amorphous InGaZnO4 of low density (5.53 g/cm³), metal with a share of the trapped electrons at interstitial H (charge -1; with two electrons trapped on metals) | r2SCAN (remark: such values missed their lab check; a learned potential made the glass; most sites may ionize in a larger cell; some sites include a lasting rearrangement of the glass; most sites are probably less stable than at charge +1) | mean abs(C_Q) of ⁶⁷Zn for 8 sites with Zn as that atom: 24.4 MHz | smallest absolute ⁶⁷Zn NQCC (C_Q) of 8 sites with Zn in that position: 19.3 MHz | maximum magnitude of the ⁶⁷Zn quadrupolar coupling constant C_Q over 8 sites where that atom is Zn: 30.7 MHz | SD (1σ) of abs(C_Q) for ⁶⁷Zn over 8 Zn sites: 4.9 MHz
alpha-AlF3 (R-3c), Ni on Al's site | r²SCAN with HSE06 band edges (remark: a further charge may be stable; this method missed its lab check) | highest stable charge state: 1 e | lowest stable charge state: -1 e
amorphous Si3N4 with surface densities of 4.3 NH2 and 4.3 NH per nm², reaction N-H* + Ru(cymene)(chd) → N-Ru(cymene)(chd·H)* (Ru(cymene)(chd) = (1,3-cyclohexadiene)(p-cymene)ruthenium) at a full inhibitor layer of acetic acid (bound by AcOH + NH2* → C2H3O2* + NH3; 4.3 per nm²), cell footprint 1.16 nm² | HSE06-D3(BJ)//r²SCAN+rVV10 (remark: not checked against measurements; a spectator ligand has slipped on or left its metal; its edge-sharing tetrahedra may be unusually reactive; one patch of a glass that a learned potential made; the slab has a lower form) | apparent barrier (transition state vs. separated reactants): 2.23 eV | barrier height measured from the adsorbed state: 3.22 eV | transition-state destabilization by the inhibitor (positive if raised), inhibited minus uninhibited surface at their respective best sites: 1.59 eV | energy change of reaction from isolated reactants to adsorbed products: 1.22 eV
SiI2OCH(CH3)2 adsorbed on C49 TiSi2(021) with Si termination (a < c < b setting) | optB88-vdW//rev-vdW-DF2 (remark: the same calculation in rev-vdW-DF2 missed its lab check) | formation energy relative to CH4(g), H2O(g), SiH4(g), HI(g) and H2(g): -1.61 eV
ruthenium aluminide (RuAl) (Pm-3m), freestanding [100]-oriented nanowire, 0.48 nm in diameter,, 4-atom Al2Ru2 repeat unit | PBEsol on rescaled r²SCAN geometries | density of states at the Fermi level: 0.822 states/(eV atom)
HN(CH3)2 adsorbed on Co/Si-terminated CoSi2(110) | rev-vdW-DF2 | change in zero-point energy upon adsorption: 0.09 eV | Bader charge on the adsorbate (net): 0.10 e | Δφ on adsorption at 1.21 nm² per adsorbate: -0.83 eV | highest adsorbate normal-mode frequency (harmonic approximation): 3320 cm-1
the aqueous half-reaction [Cu(C4H4NO2)(H2O)4]⁺ + e⁻ ⇌ [Cu(C4H4NO2)(H2O)] + 3 H2O, ligand, in any protonation state: succinimidate | ωB97M-V/SMD//B3LYP-D4 with no outer waters and a literature proton hydration energy (remark: this method missed its lab check; the method's mean absolute error on like measurements is 0.49 V) | standard reduction potential E° versus the standard hydrogen electrode: 0.66 V
diamond cubic Si (Fd-3m), interstitial Al, charge +2, spin 1/2, about Td symmetry, nucleus: Si with 4 Si at 2.36 to 2.43 Å and 1 Al at 2.77 Å, 2.77 Å from the atom with the most spin, mean of 6 alike | PBEsol on HSE06 geometries (remark: another electronic state than HSE06's; not a gapped ground state in this method) | atomic spin population (Voronoi partitioning): 0.003 electrons